DFT results

We ran DFT-r2SCAN on the ScTi6Ru7(02-21) surface (R-3) and found that its work function Φ is 3.93 eV.
When the (131) surface of LaOs2B2 (Fddd) is calculated with DFT-r2SCAN, the work function Φ is 3.61 eV.
We ran DFT (LDA) on the ZrNi4Ge2(211) surface (P42/mnm) (nonmagnetic calculation) and found that its work function Φ is 4.83 eV.
When the K2BaAu4(0001) surface (R-3m) is calculated with DFT-r2SCAN, the work function Φ is 2.06 eV.
We ran DFT-r2SCAN on the WFeIr2(221) surface (Cmcm) and found that its work function Φ is 5.08 eV.
When the (150) surface of PtGa3 (Cmcm) is calculated with DFT-r2SCAN, the work function Φ is 4.35 eV.
When the BaRhPdInSn(101) surface (P4/nmm) is calculated with DFT-r2SCAN, the work function Φ is 2.68 eV.
When the Zr2Mo3C5(312) surface (Cmcm) is calculated with DFT-r2SCAN, the work function Φ is 3.60 eV.
When the ReB2-type WB2(11-20) surface (P63/mmc) is calculated with DFT-r2SCAN, the work function Φ is 4.34 eV.
When the C11b HfPd2(103) surface is calculated with DFT-r2SCAN, the work function Φ is 4.16 eV.
We ran DFT-r2SCAN on the TiTaAl2(011) surface (Pmmn) and found that its work function Φ is 3.62 eV.
We ran r2SCAN+rVV10 on the InTh5Te4(115) surface (Pmma) and found that its work function Φ is 2.93 eV.
We ran DFT-r2SCAN on the ZrTiSi3Se(010) surface (Cmcm) and found that its work function Φ is 4.91 eV.
We ran DFT-r2SCAN on the Ti4NbOs(310) surface (C2/m) and found that its work function Φ is 4.23 eV.
When the Cu2CdGe5S12(100) surface (I-4) is calculated with DFT-r2SCAN, the work function Φ is 5.84 eV.
We ran r2SCAN+rVV10 on the Pr2Os3(001) surface (Immm) and found that its work function Φ is 1.92 eV.
When the HfTaSi(101) surface (Pnma) is calculated with DFT-r2SCAN, the work function Φ is 4.06 eV.
When the Sc2Zr2N3(101) surface (C2/m) is calculated with DFT-r2SCAN, the work function Φ is 2.95 eV.
When the Zr2Ga(10-10) surface (P63/mmc) is calculated with DFT-r2SCAN, the work function Φ is 3.47 eV.
We ran DFT-r2SCAN on the Fe2CoSi3(151) surface (Cmmm) and found that its work function Φ is 4.73 eV.
When the Zr21Si6C6N22(0001) surface (P-3m1) is calculated with DFT-PBEsol, the work function Φ is 5.54 eV.
When the L21 Ir2MnAl(110) surface is calculated with DFT-r2SCAN, the work function Φ is 4.92 eV.
We ran DFT-r2SCAN on the (011) surface of La3Ru (Pnma) and found that its work function Φ is 2.58 eV.
When the (01-13) surface of NaY2S3 (P-3m1) is calculated with DFT-r2SCAN, the work function Φ is 2.47 eV.